FeB-type zirconium monosilicide
functional: PBE
total magnetic moment per atom: 0.00 μB per atom

Mn3Fe2Se6 (space group P31m)
functional: r²SCAN
atomic volume: 25.4 Å3/atom

CaFe2O2Se2 (space group No. 14), transition: Néel
functional: r2SCAN linear response, mean field
mean-field T_N from linear-response exchange constants: 1558 K

MoSi (space group No. 62), spin-paired calculation
functional: r²SCAN
formation energy per atom: -0.34 eV atom⁻¹